HSE06 on r2SCAN+rVV10 geometries gives a free-standing (110) slab of tetragonal (P42/nmc) HfO2 with 6 cation layers (orientation given for a 3.6 × 3.6 × 5.2 Å bulk cell, each surface carrying 4 adsorbed H2O per 26 Å²) (remark: not checked against measurements; some molecules are loosely bound and turn easily; sensitive to the arrangement of H; the k-mesh can miss a band edge) an IP (average of both sides) of 7.29 eV, an electron affinity referenced to the mean vacuum level of the two surfaces of 1.21 eV and a calculated VBM–CBM gap (counting any surface states) of 6.1 eV.

HSE06 on r2SCAN+rVV10 geometries gives a free-standing (011) slab of polar orthorhombic (Pca21) ZrO2 with 4 cation layers (polar axis: c, supercell: 1x2, area: 76 Å², O²⁻ moved from − face to + face: 1 per supercell, face signs: as-cut polarization) (remark: not checked against measurements; the film left that phase as it relaxed, and what it became depends on the search; the k-mesh can miss a band edge) an ionization energy (IE) of the surface toward which the polarization points of 7.29 eV, a VBM depth below the vacuum level of the negative polar face of 6.52 eV, a P+ surface electron affinity of 2.43 eV, a depth of the conduction band minimum below the vacuum level of the negative polar face of 1.65 eV and a calculated VBM–CBM gap (counting any surface states) of 4.9 eV.

r2SCAN+rVV10 gives an isolated slab with 8 metal-atom layers built from bulk non-polar Pbcn Hf0.5Zr0.5O2 in the (001) orientation (indices based on a 5.0 × 5.7 × 5.2 Å unit cell, layered Hf/Zr ordering, bare surfaces) (remark: not checked against measurements; the k-mesh can miss a band edge) an IP (average of both sides) of 6.84 eV, an electron affinity referenced to the mean vacuum level of the two surfaces of 2.74 eV and a calculated VBM–CBM gap (counting any surface states) of 4.1 eV.